Calculated properties

Formula, Symmetry, Case, Theory, Remark, Result
"Bi cluster with 2 atoms on θ-TaN(0001), the next N sites being fully occupied by NH", -, non-reacted adsorption configuration, RPBE, the same calculation in r2SCAN+rVV10 missed its lab check; an idealized termination, "total energy difference, heaped or upright configuration minus flat-lying configuration 0.02 eV"
reaction AlH2(acac)* → AlH2* + acac* on Al/Cu-terminated θ-CuAl2(101), -, acac: acetylacetonate, harmonic transition-state theory on rev-vdW-DF2, this method missed its lab check on barriers; DFT didn't follow the whole path, "log10 of the rate constant of the forward reaction in s⁻¹ at 200 °C 3.4; log10 of the rate constant of the forward reaction in s⁻¹ at 300 °C 5.3; log10 of the rate constant of the forward reaction in s⁻¹ at 400 °C 6.6; log10 of the reverse rate coefficient in s⁻¹ per surface site at 300 °C, for unit coverages of the reacting species 8.3; log10 of the reactive uptake coefficient per gas-surface collision at T = 300 °C -1.1"
interstitial H in amorphous In-Hf oxide (In:Hf = 5:1), -, "155-atom sample no. 3, Fermi level at the conduction band minimum, against ½H2", HSE06 (relaxed in HSE06), "a learned potential made the glass; the activation energy is too high, to judge by measurements on In-Ga-Zn oxides", "sum of the lowest formation energy and the long-range migration barrier, charge +1 0.34 eV"
"indium zinc oxide (amorphous, 5 In per 1 Zn)", -, "O atom (neighbours In at 2.16 Å (which has 5 O), In at 2.21 Å (6 O), In at 2.27 Å (6 O), In at 2.29 Å (6 O)), non-defective cell, melt-quench realization 4", LAK ΔSCF on r2SCAN geometries, not checked against measurements; a learned potential made the glass, O 1s binding energy relative to the average for oxygen in the defect-free film 0.04 eV
gas-phase reaction In(OMe)3 + HF → InF(OMe)2 + MeOH, -, -, ωB97M-V//PBE0-D3(BJ), not checked against measurements, ΔGr at 700 K and 1 bar -60 kJ/mol
β-gallium oxide, -, "missing gallium atom next to the hydrogen interstitial, on Ga bonded to 4 O at 1.84 Å on average, magnetization 1 μB per cell at charge -1 and 0 μB per cell at charge -2, not the lowest-energy form at charge -1", HSE06, such values missed their lab check, "lattice relaxation energy in charge state -1, starting from the relaxed structure of charge state -2 1.09 eV; SHR in charge state -1, from the geometry of charge state -2 26; effective vibrational energy ħΩ of the charge -1 state along the -1/-2 configuration coordinate 35 meV; lattice relaxation energy in charge state -2, starting from the relaxed structure of charge state -1 1.35 eV; SHR in charge state -2, from the geometry of charge state -1 30; effective vibrational energy ħΩ of the charge -2 state along the -1/-2 configuration coordinate 40 meV"
hexagonal gallium nitride, -, "lithium at the gallium position next to scandium at the gallium position, net magnetization 1 μB (q = -1), 0 μB (q = -2)", HSE06, such energies were too low in their lab check, "Eem^vert (e⁻ capture, initial q = -1) 1.32 eV; vertical defect-to-conduction-band transition energy, initial charge -2 2.64 eV; vertical emission energy for radiative hole capture at charge state -2 0.57 eV; vertical photoionization energy for hole emission from charge state -1 1.90 eV"
HZO (HfZrO4), "Pc, #7", "carbon at the oxygen position next to a missing oxygen atom, polar orthorhombic phase, Hf and Zr in alternate (001) planes, charge +2, at a 3-fold site of O, C1 symmetry, local vibrational mode: the only one, an asymmetric Zr-C-Hf stretch", r2SCAN, may lie within the host's longitudinal optical band, mode kinetic energy fraction on the defect C 0.80; fractional contribution to the kinetic energy of the mode from one oxygen atom located 1.57 Å from the defect carbon 0.05
gaseous Co(MeCp)(chd), -, "name: (1,3-cyclohexadiene)(methylcyclopentadienyl)cobalt", G0W0@ωB97X-D3(BJ)//ωB97X-D3(BJ), not checked against measurements, "ionization energy of occupied level 25, counted from the highest, degenerate levels grouped 22.3 eV; ionization energy of occupied level 26, counted from the highest, degenerate levels grouped 22.8 eV; ionization energy of occupied level 27, counted from the highest, degenerate levels grouped 23.7 eV; ionization energy of occupied level 28, counted from the highest, degenerate levels grouped 25.9 eV; ionization energy of occupied level 29, counted from the highest, degenerate levels grouped 27.0 eV"
zinc blende ZnSe, "F-43m, #216", "chlorine at the selenium position next to the hydrogen interstitial, defect charge 0, point group C2v", RPBE at r2SCAN's lattice, -, "average H–Zn bond length (2 bonds of the defect H, 64-site supercell, single k-point) 1.699 Å; average Cl–Zn bond length (2 bonds of the defect Cl, 64-site supercell, single k-point) 2.385 Å"
single platinum adatom on tungsten (110) subjected to 3% in-plane biaxial compression, -, -, r2SCAN+rVV10, this method missed its lab check on metal adatoms, "Ead, free-atom reference (negative for exothermic adsorption) -6.851 eV"
a shorted capacitor of polar (Pca21) ZrO2 (001) between Ti-ended TiN(111) electrodes, -, "8 cation planes thick, rock-salt TiN strained to fit the film, abrupt single-domain model, polarization counted from cubic fluorite, with 1/2 N added for each outermost cation at its top interface, polarized toward the top interface", r2SCAN+rVV10, not checked against measurements, electric field in the film perpendicular to the interfaces (positive in the polarisation direction) -2.3 MV/cm
"hydroxylated α-cristobalite SiO2(101) (single silanols, 4.9 OH/nm²)", -, "band of the rock of CH3 bonded to N (mixed with the antisymmetric N-C stretch of CH3 bonded to N; the 3rd highest in wavenumber of 3 such; one mode per cell) at the reacting site after the step Zn-O-H* + Hf(NMe2)4 → Zn-O-Hf(NMe2)3* + HNMe2 (earlier: ZnMe2 binds at O-H and loses Me as CH4, then H2O replaces the grafted group's Me with OH, releasing CH4), cell area 1.6 nm²", r2SCAN+rVV10, not checked against measurements; the product may have lower forms, per-cell infrared absorption intensity for light polarized normal to the surface 0.2 km/mol
hydroxyl-terminated α-Al2O3(0001) at a bridging OH coverage of 15.3 nm⁻², -, "F atom (in F4W; bonded to W; one of 4 alike) of the adsorbed product of the step O-H* + O-WF5* → (O)2WF4* + HF (earlier: WF6 binds at O-H and loses F as HF), θ = 0.73 nm⁻²", HSE06 ΔSCF on r2SCAN+rVV10 geometries, not checked against measurements; the product may have lower forms, chemical shift ΔEb of the fluorine 1s binding energy relative to fluorine bonded to tungsten in WF6 vapour -4.60 eV
bilayer of HfSSe (Se-Hf-S from the bottom) on HfSSe (S-Hf-Se from the bottom) in AbC BcA stacking, -, "site letters run upward through the stack, cations lowercase and anions uppercase", LDA, not checked against measurements, absolute VBM position (referenced to the vacuum above) -5.731 eV; E_CBM − E_vac (top side) -5.360 eV
reaction (CH3)3CNH2* → CH3C(CH2)(CH3)NH2* + H* on Ru(0001) precovered with 0.6 p-cymene per nm², -, "1.59 nm² cell, cymene: p-cymene", harmonic transition-state theory on rev-vdW-DF2, "this method missed its lab check on clean surfaces' barriers; any barrier to entering the layer is left out; may be too fast, as any rise to the separated fragments isn't counted", "base-10 logarithm of the reaction probability per incident gas molecule at 300 °C, if not blocked by the layer 0.0"
cubic scandium trialuminide (Al3Sc), "Pm-3m, #221", "random substitution of aluminum by chlorine, c = 5.8/100 per lattice site, or 8% relative to Al sites only, static ions, directional average", r2SCAN + Kubo-Greenwood on PBEsol geometries, many defects may have changed form on relaxing, residual resistivity ρ0 103 μΩ·cm; residual resistivity per unit defect concentration 18 μΩ cm per % of sites
"GaN (wurtzite), Mg content 25% and Ge content 25% of cation sites", -, "zero stress, single Ga24Mg12Ge12N48 SQS, homogeneous polarization switching via the nonpolar h-BN-like phase", HSE06 on r2SCAN+rVV10 geometries, not checked against measurements, polarization switching barrier 385.9 meV per formula unit
Cl_i in a-In-Ga-O (In:Ga = 1:5), -, "charge -1, as a chloride ion, with Cl bonded to In at 2.58 Å, Ga at 2.65 Å", r2SCAN, a learned potential made the glass, highest harmonic wavenumber of the defect with the host atoms frozen 252 1/cm; Bader charge on that Cl atom -0.69 e
(10-14)-oriented MgCl2 surface, -, "reaction Mg* + PF3(g) → Mg(PF3)* at a top Mg atom (originally bonded to 5 Cl), 1.56 nm² surface cell", HSE06-D3(BJ)//r2SCAN+rVV10, not checked against measurements, ΔE of ligand uptake -0.44 eV
wurtzite aluminum nitride, -, "magnesium at the aluminum position, net magnetization 1 μB (q = 0), 0 μB (q = -1)", DD-r2SCAN, -, offset ΔQ of the potential energy curve minima for charge states 0 and -1 1.25 amu^½ Å; maximum ionic displacement between the 0 and -1 charge states 0.15 Å
16-formula-unit rock-salt MgO supercell with 4 Y_Mg and 2 V_Mg, -, "lowest-energy configuration found, zero stress, space group C2, pseudocubic axes a ≤ b ≤ c, single-domain response at 0 K and constant strain", r2SCAN+rVV10 with PBEsol's Born charges and ε∞, "not checked against measurements; r2SCAN+rVV10 misses the rise in permittivity seen in real (Be,Mg)O films", "c-axis large-signal dielectric constant κ for a ±1 MV/cm field swing 29.8; induced dipole moment per unit volume at 1 MV/cm along +c or −c, whichever is dielectrically stiffer 2.51 μC cm⁻²; U_stored (1 MV/cm, E ∥ c, stiffer polarity) 1.23 J/cm³; ΔPc at 1 MV/cm (E ∥ c, softer sense) 2.59 μC cm⁻²; dielectric energy storage density at 1 MV/cm along the more polarizable of the +c and −c directions 1.28 J/cm³"
4H-silicon carbide, -, "scandium at the silicon position next to vanadium at the silicon position, charge-state-specific ground-state geometry", HSEsol, not checked against measurements, "ΔV_rel (q = -1, EF = EV) 12.9 Å3; relaxation volume of the defect with charge -1, electron chemical potential at the CBM 12.6 Å3; formation energy shift per percent of tensile biaxial (001) strain, q = -1, at EF = EV -364 meV/%; strain sensitivity of the defect formation energy under [100] uniaxial tensile stress, signed minimum over orientations (q = -1, Fermi level at VBM) -163 meV/%; max. dE_f/dε over orientations (uniaxial stress ∥ [100], tensile ε > 0, q = -1, EF = E_VBM) -113 meV/%"
the gas-phase dissociative ionization e⁻ + Hf(NMe2)3(OAc) → Hf(NMe2)3⁺ + OAc + 2 e⁻, -, -, r2SCAN-D4//ωB97X-D3(BJ), not checked against measurements, thermodynamic energy threshold E_thr at 0 K 10.73 eV